We ran HSE06 on the point defect Au_Cd (site 3 of 4) in triclinic Zn₂Cd₄S₃Te₃ (P1) (1/8 substitution) and found that its ΔE_sub is 2.30 eV. When the point defect P_Te (site 5 of 5) in trigonal Zn₈Se₃Te₅ (P3m1) (1/15 substitution) is calculated with HSE06 (remark: doubtful: it includes the strain energy of another functional's geometry), the ΔE_sub is 1.62 eV. When the point defect Pt_Ni (site 1 of 3) in orthorhombic AuNi₃Zr₈ (C222) (1/9 substitution) is calculated with MACE-MPA-0 (machine-learned potential), the ΔE_sub is -1.36 eV. When Bi substituting for Pb (site 7 of 9) in Pb5Ge3O11 (P3) (1 in 15) is calculated with PBEsol, the ΔE_sub is 1.47 eV. We ran PET-MAD-S 1.6 (machine-learned potential) on Hg substituting for Au in YRhAuAg (Pmmm) (1 in 8) and found that its ΔE_sub is 0.65 eV. We ran PBEsol on the point defect Ga_Cd (next to 3 S and 1 Se) in triclinic Cd₆S₄SeTe (P1) (1/24 substitution) and found that its ΔE_sub is 0.68 eV. When the point defect Ir_Hg in cinnabar-type mercuric selenide (P3₂21) (1/12 substitution) is calculated with r2SCAN+D3(BJ) (remark: doubtful: it includes the strain energy of another functional's geometry), the ΔE_sub is 1.38 eV. When the point defect Cu_Au in monoclinic AuPd₃Te₈ (C2/m) (1/4 substitution) is calculated with SevenNet-l3i5 (machine-learned potential), the ΔE_sub is 0.18 eV. We ran LDA on the point defect Pt_Ag (site 1 of 2) in tetragonal SnAg₂Au (I4̄m2) (1/16 substitution) (remark: doubtful: it includes the strain energy of another functional's geometry) and found that its ΔE_sub is -0.43 eV. When the point defect Ir_Rh in tetragonal Al₄RhEuSi₂ (P4/mmm) (1/4 substitution) is calculated with MACE-MPA-0 (machine-learned potential), the ΔE_sub is -0.13 eV. We ran LDA on the point defect Re_Si in orthorhombic beryllium silicon nitride (1/8 substitution) (remark: doubtful: it includes the strain energy of another functional's geometry) and found that its ΔE_sub is 7.07 eV. We ran SCAN on the point defect Mo_In in cubic InPd₃ (Pm3̄m) (1/8 substitution) (remark: doubtful: it includes the strain energy of another functional's geometry) and found that its ΔE_sub is 0.80 eV. When the point defect Zr_Al (4-fold site) in orthorhombic Ca₂Al₂O₅ (dicalcium aluminate) (Ima2) (1/8 substitution) is calculated with LDA (remark: doubtful: it includes the strain energy of another functional's geometry), the ΔE_sub is 2.18 eV. When Mn substituting for Sc (site 1 of 3) in MgSc5 (P-6m2) (1 in 20) is calculated with PBEsol, the ΔE_sub is 0.72 eV. When the point defect Zn_Ge in monoclinic Ti₂Hf₂GeSi₇ (C2) (1/4 substitution) is calculated with PBEsol, the ΔE_sub is 0.97 eV. We ran HSE06 on the point defect N_Se (next to 1 Ta and 2 W) in orthorhombic WNbTa₂Se₈ (Pmm2) (1/16 substitution) (remark: doubtful: it includes the strain energy of another functional's geometry) and found that its ΔE_sub is 1.25 eV.